Simulation summary

- K3Mo4O12 (C2/m): r2SCAN+U B0 29 GPa